Calculated properties

compound  symmetry  system  method  remark  result
double perovskite Ba2ZnMoO6  -  (110) slab, 8.7-Å-thick slab  r2SCAN meta-GGA  -  ionization potential (IP) 5.67 eV
orthorhombic Ge2SiN4  Imma  Bi substitutional on Ge (6-fold site), site fraction 1/8  PET-OMat-S (machine-learned potential)  -  energy of substitution 5.00 eV
trigonal YAlN2 (yttrium aluminum nitride)  P3m1  (11-20) slab, 3.4-Å-thick slab  GGA-PBE  -  ionization potential (IP) 3.69 eV
monoclinic Cd4ZnS3Se2  Cm  -  TASK  -  electron effective mass m* 0.19 m0
orthorhombic Ti2CN  Cmmm  (010) slab, 4.2-Å-thick slab  GGA-PBEsol  doubtful  work function φ 3.28 eV
rhombohedral MnS (manganese sulfide)  R-3m  neutral N at an interstitial site, 28-atom simulation cell  GGA-PBEsol  -  total magnetic moment per cell 1 μ_B
monoclinic Mo4S5SeTe2  Cm  -  MACE-MPA-0+D3(BJ) (machine-learned potential)  -  volume per atom 20.0 Å³/atom
monoclinic Cd5S2SeTe2  Cm  -  PBEsol0  -  computed width of the largest electronic gap close to E_F 1.429 eV; computed energy gap between occupied and unoccupied states 1.429 eV